Calculated properties

Formula; Symmetry; System; Theory; Remark; Magnetic moment [μB per atom]
(010)-oriented Zr2CrN3 surface; Immm; 9.0 Å film; HSE; -; 0.41
(10-10)-oriented CrRhAs surface; P-62m; 5.5 Å film; GGA-PBEsol; not the ground state; 1.17